PBE0 run on AlVO4 (F-43m) finished: computed band gap E_g = 5.85 eV
r2SCAN meta-GGA run on AcCuPb (P63/mmc, No. 194) finished: density = 9.77 g/cm³, energy relative to the most stable decomposition products = 8 meV per atom, atomisation energy per atom = 3.91 eV per atom, DOS at the Fermi level = 0.13 per eV per atom
r2SCAN+rVV10 with independent particles and G0W0's gap, at long wavelengths run on LiVRhGa (F-43m, No. 216), gap: G0W0, wavelength: 589, thickness: 500 finished: static refractive index in the independent-particle approximation = 5.67, Δn(ω→0) in the IPA = 0.000
r2SCAN meta-GGA run on NaMgPd2 (P4/mmm) finished: smallest principal value of the phonon-limited resistivity tensor at 300 K = 2.61 micro-ohm cm, resistivity anisotropy ρ_max/ρ_min = 1.58, phonon-limited resistivity at 77 K from the Ziman formula (r2SCAN) = 0.58 micro-ohm cm, r2SCAN phonon-limited TCR at 300 K = 0.35 % per K, τ_Drude (300 K, r2SCAN) = 41.4 fs, r2SCAN plasma frequency = 6.31 eV
DFT (PBEsol) run on Cs4HgC16 (P-3m1, No. 164) finished: density = 3.36 g/cm³, DOS at the Fermi level = 0.43 per eV per atom
r2SCAN meta-GGA run on NaAgSc2S4 (R-3m) finished: volume per atom = 19.8 Å³ per atom
r2SCAN meta-GGA run on plumbous oxide (P4/nmm, No. 129) finished: electron effective mass = 0.51 m_0
r2SCAN meta-GGA run on K3BaMgSn (P4/nmm, No. 129) finished: volume per atom = 54.3 Å³ per atom
r2SCAN, for the best-conducting or the mean polarisation run on CaYAl4 (F-43m, No. 216) (remark: above a zero of ε1 at 1.50 eV that is too damped to count) finished: energy of the first plasmon for the polarisation of highest conductivity or averaged over polarisations = 13.88 eV
r2SCAN+U run on fresnoite-type Na2VO(P2O7) finished: density = 2.87 g/cm³, energy relative to the most stable decomposition products = 48 meV per atom
r2SCAN+rVV10 run on CsSrI3 (Pnma) finished: density = 4.35 g/cm³, atomisation energy per atom = 3.33 eV per atom; vs experiment: CsSrI3 (Cmcm): density = 4.25 g/cm³ (single crystal, Eu-doped)
strained cells' stresses (r2SCAN+rVV10) run on LiScTe2 (R-3m), temperature: 600, bands: hse06, carriers: electrons, doping: 19 finished: longitudinal (P-wave) modulus fed into AMSET = 74 GPa